an interstitial O atom close to the interface of amorphous HfO2 with single-layer MoS2 (layer: amorphous HfO2, distance from interface 1: 5.5 Å, bonded atoms: 1 Hf + 1 O (charge +1), 3 Hf (charge -2)) was studied in HSE06+D3(BJ) (remark: one site in one model; this method missed its lab check), where its isotropic O-17 hyperfine coupling constant of the atom with the largest spin density, charge state +1 equals -56.2 MHz. an antipolar Pbca ZrO2 (001) slab in vacuum (6 cation layers) (2 oxygen per 53 Å² of each face exchanged for 2 fluorine apiece, indices for lattice parameters 10.1, 5.3 and 5.1 Å) was studied in one-shot HSE06 on r2SCAN+rVV10 orbitals and geometries (remark: not checked against measurements), where its surface energy per unit area (mean of both faces, relative to the crystal and free HF and H2O at 0 K) equals -0.10 J/m², its total energy referenced to the monoclinic (P21/c) bulk crystal and isolated HF and H2O at T = 0 K equals 27.1 meV per cation and its relative energy of the parent bulk polymorph, referenced to bulk monoclinic P21/c equals 54.5 meV per cation. Within optB88-vdW//rev-vdW-DF2, SiH2I2 adsorbed on Si-terminated NbSi2(10-12) precovered with 9.1 Cl per nm² (1.53 nm² cell) (remark: the same calculation in rev-vdW-DF2 missed its lab check on clean surfaces; the surface itself rearranges; the layer rearranges into a lower form than its reference; it may split as it lands; an adsorbate has partly split; an adsorbed state may be short-lived; the layer has a lower arrangement that the search missed; the search may have missed a lower arrangement of the layer; may include a further rebuilding of the surface; it binds differently on the clean surface) is found to have a ΔE_ads relative to the clean surface (positive = weaker adsorption) of 0.99 eV. Within transition-state theory on RPBE with r2SCAN+rVV10's prefactor, an individual Pb atom on the (110) surface of W (remark: the same calculation in r2SCAN+rVV10 missed its lab check on barriers) is found to have a k_hop per path along the easiest direction (T = 25 °C) of 3.8e+07 s⁻¹, a k_hop per path along the easiest direction (T = 100 °C) of 3.1e+08 s⁻¹, a k_hop per path along the easiest direction (T = 250 °C) of 3.4e+09 s⁻¹ and a k_hop per path along the easiest direction (T = 400 °C) of 1.3e+10 s⁻¹. Within rev-vdW-DF2, the reaction MoH2Cp2* → MoHCp2* + H* on Si-terminated tetragonal MoSi2(112) precovered with 3.6 N(CH3)2 per nm² (simulation cell of 1.65 nm² in the surface plane) (remark: this method missed its lab check on clean surfaces' barriers; it binds differently on the clean surface) is found to have an E_TS(covered) − E_TS(clean), both relative to the gas phase of 1.22 eV. An In atom (bonded to 6 O; to 5 O without the defect; 2.67 Å from the defect) at interstitial H (charge +1; as a hydroxyl; nearest metals Ga at 2.7 Å, In at 2.7 Å, In at 2.8 Å, In at 2.9 Å and In at 3.0 Å) in non-crystalline In–Ga–Zn oxide with [In]:[Ga]:[Zn] = 4:1:1 was studied in LAK on r2SCAN geometries (remark: such values missed their lab check, which had only other elements; a learned potential made the glass; includes a lasting rearrangement of the glass), where its C_Q (e²qQ/h) of ¹¹⁵In equals 235 MHz. An In atom (bonded to 6 O; 2.73 Å from the defect) at interstitial H (charge -1; as a hydroxyl; nearest metals In at 2.5 Å, Ga at 2.6 Å, In at 2.6 Å, In at 2.7 Å and In at 3.3 Å) in amorphous oxide of In and Ga in the atomic ratio 2:1 was studied in r2SCAN (remark: such values missed their lab check, which had only other elements; a learned potential made the glass; metals trap two of the electrons, and in HSE06 such forms are almost never as stable as charge +1), where its C_Q (e²qQ/h) of ¹¹⁵In equals -283 MHz and its electric-field-gradient (EFG) asymmetry η equals 0.53. Within r2SCAN+rVV10, polar orthorhombic (Pca21) Hf0.5Zr0.5O2 with Ba on 3.12% of the cation sites and compensating vacancies on 1.56% of the O sites ((001) film, -2% biaxial strain, Zr16Hf15BaO63 SQS cell, homogeneous polarization switching with polar and spacer layers interchanged) (remark: not checked against measurements) is found to have a ferroelectric switching barrier of 80.1 meV per formula unit, a total energy change on polarization reversal with the dopant configuration frozen of 38.8 meV per formula unit and a half the switched polarization along c of 55.4 μC cm⁻². The etch step *AsH2 + *AsH → *As + AsH3(g) (AsH3 forming from AsH2 and a neighbouring AsH; once the site has reacted with 3 HBr) on clean In0.5Ga0.5As(110) (periodic slab with a lateral area of 1.46 nm²) was studied in HSE06-D3(BJ)//r2SCAN+rVV10 (remark: not checked against measurements; the alloy is an ordered stand-in; the initial surface may have a lower form; the product's form varies between like surfaces), where its ΔE_r (final state: separated products) equals 2.20 eV and its ΔE (adsorbed products, before desorption) equals 1.08 eV. A Ga atom (bonded to 4 O at 1.82 to 1.96 Å) in non-crystalline In–Ga–Zn oxide with [In]:[Ga]:[Zn] = 1:3:6 (quenched, defect-free, sample ID 6) was studied in HSE06 on r2SCAN geometries (remark: such values missed their lab check; a learned potential made the glass), where its ⁷¹Ga C_Q equals 19.9 MHz. La on Hf's site next to Ta on Hf's site in monoclinic HfO2 (P21/c) (charge -1, spin 1/2, about C1 symmetry, nucleus: Ta with 7 O at 1.98 to 2.25 Å, part of the defect and with the most spin) was studied in HSE06 (remark: transition-metal guests' couplings missed their lab check; much of the isotropic part may be the PAW potential's error; the PAW potential made test molecules' isotropic parts too large; the orbital term is left out, and may be large; the isotropic part lacks core polarization; in a test radical the isotropic part was over 25% off the all-electron value), where its Fermi contact term of the ¹⁸¹Ta hyperfine coupling equals -458 MHz. Within rev-vdW-DF2, Ga in place of one Si atom in the top plane of the Si/Ti-terminated Ti5Si3(0001) surface (remark: this method missed its lab check on pure metals) is found to have a substitution energy of Ga for Si (Ga referenced to gas-phase GaH3 minus 3/2 H2, Si to solid Si) of -0.82 eV and an impurity segregation energy, E(this site) − E(same site type 5.1 Å deep) of -0.17 eV.